First-principles data

Calculations on CH4* → CH3* + H* on Ru(0001) precovered with 5.9 I/nm² (slab cell with a surface area of 1.02 nm²) with harmonic transition-state theory on rev-vdW-DF2 (remark: this method missed its lab check on clean surfaces' barriers) yield a log10 of the forward rate constant in s⁻¹ (200 °C) of 3.5, a log10 of the forward rate constant in s⁻¹ (300 °C) of 4.7, a log10 of the forward rate constant in s⁻¹ (400 °C) of 5.5, a log10 of the backward rate constant in s⁻¹ (300 °C, per site at unit coverages) of 9.3 and a log10 of the reaction probability per collision from the gas (300 °C, if the layer doesn't block it) of -5.8.
With harmonic transition-state theory on RPBE//rev-vdW-DF2, we obtain for the reaction SiH4* → SiH3* + H* on Si-terminated C49-TiSi2(021) (axes a < c < b) (remark: the reactant is unbound in this method, so this means little) a log10 of the forward rate constant in s⁻¹ (200 °C) of 11.5, a log10 of the forward rate constant in s⁻¹ (300 °C) of 11.7 and a log10 of the forward rate constant in s⁻¹ (400 °C) of 11.8.